Computed values

Compound, Symmetry, Functional, Result
VMnIn₂, F-43m, MACE-MPA-0 (machine-learned potential), lowest Γ-point phonon frequency excluding acoustic modes (imaginary reported as negative) 78.00 cm^-1
LuNbS₂O₂, C2, DFT (PBEsol), mh* (harmonic average over directions) 0.654 m0; highest phonon frequency at q = 0 for the cell used in the calculation 718.9 cm^-1
Li2ZrP2, P-3m1, DFT (PBEsol), elastic stiffness coefficient c33 112.2 GPa; elastic stiffness coefficient c44 52.07 GPa; Poisson's ratio (Hill) 0.212; longitudinal wave velocity of the polycrystalline aggregate 6.368 km s⁻¹; polycrystalline transverse sound velocity 3.850 km s⁻¹; θD^el 497.6 K
TiVW, P3m1, LAK, density of states N(E) averaged over approximately EF ± 0.2 eV 1.101 states/eV per atom; average band velocity magnitude at EF 2.850 10⁵ m/s
V₅Si, Cmmm, DFT (r2SCAN), unit cell dimension a 4.074 Å; unit cell dimension b 12.28 Å; unit-cell edge length c 3.122 Å; crystal density 6.013 g/cc; nearest-neighbor distance averaged over all atoms 2.536 Å
SrLaPt₂P₂, P-3m1, WC, density of states N(E) averaged over approximately EF ± 0.2 eV 0.226 states/eV per atom
Zn3GaAlO6, R3m, r2SCAN+D4, mh* (harmonic average over directions) 1.200 m0
Pt₃Rh, P-6m2, DFT (r2SCAN), crystal density 19.10 g/cc; nearest-neighbor distance averaged over all atoms 2.735 Å; unit cell dimension a 2.751 Å; unit-cell edge length c 9.124 Å; average Rh-site bond length (12 nearest neighbors) 2.741 Å